Simulation summary

Crystal	Symmetry	Method	Optical absorption per unit volume of a small spherical particle in water between 400 and 700 nm [μm²/μm³]	Optical absorption per unit volume of a small spherical particle in water between 700 and 1350 nm [μm²/μm³]
Ba₅Ga₂Al₃Ge	P6̄m2	r²SCAN	14	4.4